Formula  Space group  System  Method  Remark  Result
alpha-beryllia  -  +4.5% shear strain between [1-100] and [11-20]  PBEsol+D3(BJ)  -  E_strain 6.759 meV per atom; shear stress σ_s 7.128 GPa
TiNiGe  Pnma  +1.5% biaxial strain in the (001) plane  r²SCAN  -  E_strain 5.454 meV per atom; average in-plane stress (σ_xx + σ_yy)/2 (tensile > 0) 4.156 GPa
MgFePt₂  P4/mmm  +1% biaxial strain in the (001) plane  SevenNet-l3i5 (machine-learned potential)  doubtful: it relaxed to a cell whose proportions differ from the given one's by over 8%  E_strain 2.151 meV per atom; average in-plane stress (σ_xx + σ_yy)/2 (tensile > 0) 2.255 GPa
Al2Ga2SbAs3  Pmm2  +1.5% biaxial strain in the (001) plane, other dimensions held  MACE-MPA-0+D3(BJ) (machine-learned potential)  -  E_strain 4.959 meV per atom; average in-plane stress (σ_xx + σ_yy)/2 (tensile > 0) 2.098 GPa
Ta2Si3C4Ge  I-4m2  -4.5% biaxial strain in the (110) plane  HSE  doubtful  E_strain 42.97 meV per atom
paraelectric barium monoaluminate  -  -1.5% uniaxial strain along [0001]  rigid-ion Morse (force field)  -  E_strain 1.771 meV per atom; σ_uniaxial (tensile > 0) -2.550 GPa
Heusler MnCo₂Si  -  +1% biaxial strain in the (001) plane, other dimensions held  PET-OMat-S (machine-learned potential)  -  E_strain 3.124 meV per atom; average in-plane stress (σ_xx + σ_yy)/2 (tensile > 0) 4.383 GPa
Tl2PdHgCl6  C2/m  +1.5% shear strain between [001] and [010]  PET-MAD-S 1.6 (machine-learned potential)  -  E_strain 0.152 meV per atom; shear stress σ_s 0.108 GPa
calcium magnesium nitride  P3̄m1  -0.75% uniaxial strain along [0001]  r²SCAN  -  E_strain 0.441 meV per atom; σ_uniaxial (tensile > 0) -1.296 GPa
HgZn2CdSSe3  Cm  +1.5% biaxial strain in the (001) plane  BEEF-vdW  -  E_strain 2.205 meV per atom; average in-plane stress (σ_xx + σ_yy)/2 (tensile > 0) 0.955 GPa
PtS  P42/mmc  -4.5% biaxial strain in the (100) plane  PET-MAD-S 1.6 (machine-learned potential)  -  E_strain 73.36 meV per atom; average in-plane stress (σ_xx + σ_yy)/2 (tensile > 0) -14.98 GPa
AlCu  P6/mmm  +2.4% uniaxial strain along [1-100], other dimensions held  TM  doubtful  E_strain 2.423 meV per atom
aluminium sulfide  C2/m  -3% biaxial strain in the (001) plane  r2SCAN+D3(BJ)  -  E_strain 17.31 meV per atom; average in-plane stress (σ_xx + σ_yy)/2 (tensile > 0) -4.343 GPa
AlB2N3  P3m1  +2% biaxial strain in the (11-20) plane, other dimensions held  r²SCAN  -  E_strain 13.19 meV per atom; average in-plane stress (σ_xx + σ_yy)/2 (tensile > 0) 14.16 GPa
V₄WRu  Cmmm  -3% biaxial strain in the (001) plane  PET-MAD-S 1.6 (machine-learned potential)  -  E_strain 21.94 meV per atom; average in-plane stress (σ_xx + σ_yy)/2 (tensile > 0) -8.764 GPa
Si₂CN₄  Aea2  -1% biaxial strain in the (001) plane  SevenNet-0+D3(BJ) (machine-learned potential)  -  E_strain 2.642 meV per atom; average in-plane stress (σ_xx + σ_yy)/2 (tensile > 0) -2.980 GPa